Simulation summary

crystal & space group & functional & result \\
\hline
BeCoSiO4 & I-4 & r²SCAN+U & formation energy from the elements -2.52 eV atom⁻¹ \\
CsAlF4 & I41/a & DFT (r2SCAN) & total magnetic moment per atom 0.00 μB per atom \\